{"formula": "alpha-quartz SiO2", "sg": "P3221", "case": "interstitial O next to interstitial O, charge 0, spin 1, about C1 symmetry, nucleus: O with 2 Si at 1.61 to 1.62 Å, 3.2 Å from the atom with the most spin", "xc": "HSE06 hybrid DFT", "isotropic ¹⁷O hyperfine coupling a [MHz]": -1.22, "axial ¹⁷O hyperfine coupling b (A∥ = a + 2b) [MHz]": -0.97, "quadrupole coupling eQVzz/h of ¹⁷O [MHz]": -5.59, "field-gradient asymmetry η": 0.19, "net spin on the atom (in its Voronoi cell) [electrons]": 0.007, "net p spin on the atom (in its PAW sphere) [electrons]": 0.006}